Computed values

We ran r²SCAN on an erbium-on-silicon substitution in 4H-SiC (P6_3mc) (4H, Si(k) site, q = -1) and found that its distance of the erbium atom from its nominal lattice position is 0.05 Å.
We ran r²SCAN on erbium on a lattice site in Si (relaxed off-site Er configuration, -1 charge state) and found that its distance of the erbium atom from its nominal lattice position is 0.81 Å.